Within r2SCAN with HSE06's shift, melt-quenched amorphous As$_{30}$Sb$_{24}$Se$_{20}$Te$_{26}$ (remark: a learned potential made the glass; this method failed a lab check: Tauc gap, between like materials) is found to have a theoretical optical band gap (Tauc) of 0.871 eV.
melt-quenched amorphous Al$_{0.64}$Sr$_{0.27}$Si$_{0.09}$O$_{1.41}$ was studied in r2SCAN with HSE06's shift (remark: a learned potential made the glass), where its theoretical optical band gap (Tauc) equals 5.43 eV and its refractive index n at λ = 633 nm equals 1.650.
Within r2SCAN with HSE06's shift, amorphous Si70Ca30 oxynitride with 19% N (remark: a learned potential made the glass) is found to have a theoretical optical band gap (Tauc) of 5.78 eV and a refractive index n at λ = 633 nm of 1.671.
melt-quenched amorphous As$_{35}$Ge$_9$Se$_{56}$ was studied in r2SCAN with HSE06's shift (remark: a learned potential made the glass; this method failed a lab check: Tauc gap, between like materials), where its theoretical optical band gap (Tauc) equals 1.57 eV.
Within r2SCAN with HSE06's shift, melt-quenched amorphous Si$_{0.6}$B$_{0.22}$Al$_{0.18}$O$_x$N$_y$ (N/(N+O) = 0.41) (remark: a learned potential made the glass) is found to have a theoretical optical band gap (Tauc) of 5.22 eV and a refractive index n at λ = 633 nm of 1.694.
Within r2SCAN with HSE06's shift, melt-quenched amorphous Si$_{0.61}$Y$_{0.39}$O$_x$N$_y$ (N/(N+O) = 0.27) (remark: a learned potential made the glass) is found to have a theoretical optical band gap (Tauc) of 4.88 eV and a refractive index n at λ = 633 nm of 1.847.
melt-quenched amorphous Hf$_{0.72}$Y$_{0.28}$O$_{1.86}$ was studied in r2SCAN with HSE06's shift (remark: a learned potential made the glass), where its theoretical optical band gap (Tauc) equals 5.46 eV and its refractive index n at λ = 633 nm equals 2.065.
Within r2SCAN with HSE06's shift, melt-quenched amorphous Ge$_{29}$Si$_{37}$Te$_{34}$ (remark: a learned potential made the glass; this method failed a lab check: Tauc gap, between like materials) is found to have a theoretical optical band gap (Tauc) of 0.598 eV.
Within r2SCAN with HSE06's shift, melt-quenched amorphous Al$_{0.39}$B$_{0.32}$Si$_{0.18}$K$_{0.11}$O$_{1.48}$ (remark: a learned potential made the glass) is found to have a theoretical optical band gap (Tauc) of 6.62 eV and a refractive index n at λ = 633 nm of 1.521.
melt-quenched amorphous Ge$_{30}$Se$_{61}$Te$_9$ was studied in r2SCAN with HSE06's shift (remark: a learned potential made the glass; this method failed a lab check: Tauc gap, between like materials), where its theoretical optical band gap (Tauc) equals 1.60 eV.
Within r2SCAN with HSE06's shift, melt-quenched amorphous Nb$_{0.54}$Ti$_{0.46}$O$_{2.27}$ (remark: a learned potential made the glass) is found to have a theoretical optical band gap (Tauc) of 4.14 eV and a refractive index n at λ = 633 nm of 2.290.
amorphous Sn51Al38In11 oxide was studied in r2SCAN with HSE06's shift (remark: a learned potential made the glass), where its theoretical optical band gap (Tauc) equals 2.95 eV and its refractive index n at λ = 633 nm equals 1.943.
Within r2SCAN with HSE06's shift, melt-quenched amorphous Zr$_{0.64}$La$_{0.16}$Al$_{0.12}$Si$_{0.08}$O$_x$N$_y$ (N/(N+O) = 0.45) (remark: a learned potential made the glass) is found to have a theoretical optical band gap (Tauc) of 3.34 eV and a refractive index n at λ = 633 nm of 2.388.
Within r2SCAN with HSE06's shift, melt-quenched amorphous Ta$_{0.72}$Hf$_{0.28}$O$_{2.36}$ (remark: a learned potential made the glass) is found to have a theoretical optical band gap (Tauc) of 4.63 eV and a refractive index n at λ = 633 nm of 2.117.
melt-quenched amorphous Si$_{0.68}$B$_{0.26}$P$_{0.06}$O$_{1.9}$ was studied in r2SCAN with HSE06's shift (remark: a learned potential made the glass), where its theoretical optical band gap (Tauc) equals 8.27 eV and its refractive index n at λ = 633 nm equals 1.471.
amorphous Al60Bi40 oxide was studied in r2SCAN with HSE06's shift (remark: a learned potential made the glass), where its theoretical optical band gap (Tauc) equals 3.78 eV and its refractive index n at λ = 633 nm equals 2.068.
Within r2SCAN with HSE06's shift, melt-quenched amorphous Si$_{0.7}$Zr$_{0.21}$B$_{0.09}$O$_x$N$_y$ (N/(N+O) = 0.16) (remark: a learned potential made the glass) is found to have a theoretical optical band gap (Tauc) of 4.39 eV and a refractive index n at λ = 633 nm of 1.711.
amorphous Al53Hf47 oxynitride with 42% N was studied in r2SCAN with HSE06's shift (remark: a learned potential made the glass), where its theoretical optical band gap (Tauc) equals 3.85 eV and its refractive index n at λ = 633 nm equals 2.161.
melt-quenched amorphous Zr$_{0.79}$Si$_{0.21}$O$_2$ was studied in r2SCAN with HSE06's shift (remark: a learned potential made the glass), where its theoretical optical band gap (Tauc) equals 5.33 eV and its refractive index n at λ = 633 nm equals 2.062.
melt-quenched amorphous Sb$_{31}$Se$_{57}$Si$_6$Te$_6$ was studied in r2SCAN with HSE06's shift (remark: a learned potential made the glass; this method failed a lab check: Tauc gap, between like materials), where its theoretical optical band gap (Tauc) equals 1.45 eV.
Within r2SCAN with HSE06's shift, melt-quenched amorphous B$_{0.6}$Si$_{0.4}$O$_{1.7}$ (remark: a learned potential made the glass) is found to have a theoretical optical band gap (Tauc) of 7.91 eV and a refractive index n at λ = 633 nm of 1.461.
amorphous Hf55Nb39La6 oxide was studied in r2SCAN with HSE06's shift (remark: a learned potential made the glass), where its theoretical optical band gap (Tauc) equals 4.36 eV and its refractive index n at λ = 633 nm equals 2.143.
melt-quenched amorphous Hf$_{0.47}$Al$_{0.32}$La$_{0.21}$O$_{1.735}$ was studied in r2SCAN with HSE06's shift (remark: a learned potential made the glass), where its theoretical optical band gap (Tauc) equals 5.64 eV and its refractive index n at λ = 633 nm equals 1.961.
amorphous Si88Ba12 oxide was studied in r2SCAN with HSE06's shift (remark: a learned potential made the glass), where its theoretical optical band gap (Tauc) equals 6.86 eV and its refractive index n at λ = 633 nm equals 1.500.